Compound; Case; Method; Remark; Longitudinal surface stress along the 5.90 Å edge of the surface cell (negative if compressive) [N/m]; Diagonal component of the surface stress tensor perpendicular to the 5.90 Å lattice vector (tension taken as positive) [N/m]; Absolute in-plane shear surface stress parallel to the 5.90 Å cell edge [N/m]
free-standing (110)-cut membrane of rutile-structured TiO2 (P42/mnm) comprising 4 cationic layers; 2×1 cell with per-face substitution 1 × (3 O ⟶ 2 N), 38 Å² cell area; r²SCAN+rVV10; not checked against measurements; -1.46; 2.39; 0.01